Computed values

HSE06 on r2SCAN geometries gives an In atom (bonded to 6 O; 2.72 Å from the defect) at interstitial H (charge -1; as a hydroxyl; nearest metals Zn at 2.3 Å, Zn at 2.4 Å, Zn at 2.7 Å, In at 2.7 Å and In at 3.0 Å) in indium zinc oxide (amorphous, 2 In per 1 Zn) (remark: such values missed their lab check, which had only other elements; a learned potential made the glass; it may ionize in a larger cell; metals trap two of the electrons, and in HSE06 such forms are almost never as stable as charge +1) a quadrupole coupling constant C_Q of ¹¹⁵In of 145 MHz.

r²SCAN gives an In atom (bonded to 5 O at 2.05 to 2.58 Å) in indium zinc oxide (amorphous, 1 In per 1 Zn) (defect-free quenched configuration #7) (remark: such values missed their lab check, which had only other elements; a learned potential made the glass) a quadrupole coupling constant C_Q of ¹¹⁵In of -156 MHz and an asymmetry parameter η of the electric field gradient tensor of 0.85.

LAK on r2SCAN geometries gives an In atom (bonded to 6 O; 3.70 Å from the defect) at an O vacancy with one H 3.2 Å away (charge -1; as H on metal; the missing O was bonded to 3 Ga; the metals nearest to the vacant site are Ga at 1.6 Å, In at 1.8 Å, Ga at 2.1 Å, Ga at 3.1 Å and Ga at 3.4 Å) in indium gallium oxide (amorphous, 1 In per 5 Ga) (remark: such values missed their lab check, which had only other elements; a learned potential made the glass; metals trap two of the electrons, and in HSE06 such forms are almost never as stable as charge +1; the sign means little, as η is near 1) a quadrupole coupling constant C_Q of ¹¹⁵In of 219 MHz.

HSE06 on r2SCAN geometries predicts that an In atom (bonded to 5 O at 2.06 to 2.23 Å) in amorphous In-Ga-Zn oxide (In:Ga:Zn = 2:1:2) (defect-free, quenched sample 5) (remark: such values missed their lab check, which had only other elements; a learned potential made the glass) has a quadrupole coupling constant C_Q of ¹¹⁵In of 289 MHz.

HSE06 on r2SCAN geometries gives an In atom (bonded to 6 O; 3.86 Å from the defect) at an O vacancy holding two H (charge +2; as one H on metal and a hydroxyl; the missing O was bonded to 1 In, 1 Ga and 1 Zn; nearest metals Zn at 1.9 Å, Ga at 1.9 Å, In at 2.3 Å, Ga at 3.3 Å and In at 3.7 Å) in amorphous oxide with a metal composition of In:Ga:Zn = 3:2:1 (remark: such values missed their lab check, which had only other elements; a learned potential made the glass) a quadrupole coupling constant C_Q of ¹¹⁵In of 163 MHz.

LAK on r2SCAN geometries gives an In atom (bonded to 5 O; to 6 O without the defect; 2.66 Å from the defect) at an O vacancy (charge 0; the missing O was bonded to 4 In; nearest metals In at 1.7 Å, In at 2.0 Å, In at 2.3 Å, In at 2.7 Å and In at 3.4 Å) in non-crystalline In2O3 (remark: such values missed their lab check, which had only other elements; a learned potential made the glass) a quadrupole coupling constant C_Q of ¹¹⁵In of 144 MHz.

r²SCAN gives an In atom (bonded to 6 O at 2.06 to 2.26 Å) in amorphous In-Ga-Zn oxide (In:Ga:Zn = 4:1:1) (defect-free, quenched sample 5) (remark: such values missed their lab check, which had only other elements; a learned potential made the glass) a quadrupole coupling constant C_Q of ¹¹⁵In of 211 MHz and an asymmetry parameter η of the electric field gradient tensor of 0.57.

HSE06 on r2SCAN geometries predicts that an In atom (bonded to 5 O at 2.01 to 2.22 Å) in amorphous oxide with a metal composition of In:Ga:Zn = 5:1:6 (defect-free quenched configuration #5) (remark: such values missed their lab check, which had only other elements; a learned potential made the glass) has a quadrupole coupling constant C_Q of ¹¹⁵In of 224 MHz.

HSE06 on r2SCAN geometries gives an In atom (bonded to 6 O; 3.88 Å from the defect) at interstitial H (charge -1; as H on metal; nearest metals In at 1.7 Å, In at 2.0 Å, In at 3.1 Å, In at 3.5 Å and Ga at 3.7 Å) in amorphous In-Ga-Zn oxide (In:Ga:Zn = 10:1:1) (remark: such values missed their lab check, which had only other elements; a learned potential made the glass; usually not the lowest form at this charge) a quadrupole coupling constant C_Q of ¹¹⁵In of 189 MHz.

r²SCAN predicts that an In atom (bonded to 5 O; to 6 O without the defect; 2.67 Å from the defect) at an O vacancy (charge 0; the missing O was bonded to 2 In, 1 Ga and 1 Zn; nearest metals Ga at 1.6 Å, In at 1.9 Å, Zn at 2.3 Å, In at 2.7 Å and Ga at 3.0 Å) in amorphous oxide with a metal composition of In:Ga:Zn = 1:1:2 (remark: such values missed their lab check, which had only other elements; a learned potential made the glass; includes a lasting rearrangement of the glass) has a quadrupole coupling constant C_Q of ¹¹⁵In of 365 MHz and an asymmetry parameter η of the electric field gradient tensor of 0.70.

r²SCAN gives an In atom (bonded to 5 O; 3.39 Å from the defect) at an O vacancy with one H 2.2 Å away (charge -1; as H on metal; the missing O was bonded to 1 Ga and 2 Zn; the metals nearest to the vacant site are In at 1.6 Å, In at 1.8 Å, Ga at 2.5 Å, Zn at 2.6 Å and Zn at 3.2 Å) in amorphous oxide with a metal composition of In:Ga:Zn = 2:1:3 (remark: such values missed their lab check, which had only other elements; a learned potential made the glass; the structure isn't a minimum in HSE06; metals trap two of the electrons, and in HSE06 such forms are almost never as stable as charge +1; includes a lasting rearrangement of the glass) a quadrupole coupling constant C_Q of ¹¹⁵In of 206 MHz and an asymmetry parameter η of the electric field gradient tensor of 0.29.

r²SCAN gives an In atom (bonded to 6 O; 2.66 Å from the defect) at an O vacancy holding one H (charge -1; as H on metal; the missing O was bonded to 1 In and 3 Zn; nearest metals Zn at 1.3 Å, In at 2.0 Å, Zn at 2.1 Å, Zn at 2.3 Å and Zn at 3.1 Å) in indium zinc oxide (amorphous, 1 In per 3 Zn) (remark: such values missed their lab check, which had only other elements; a learned potential made the glass; it may ionize in a larger cell; metals trap two of the electrons, and in HSE06 such forms are almost never as stable as charge +1) a quadrupole coupling constant C_Q of ¹¹⁵In of -248 MHz and an asymmetry parameter η of the electric field gradient tensor of 0.84.